Calculated properties

O1-NiO2 [No. 164], +1.5% [0001] uniaxial strain; optB86b-vdW (remark: doubtful: it relaxed to a cell whose proportions differ from the given one's by over 8%); mean electron effective mass: 0.78 electron masses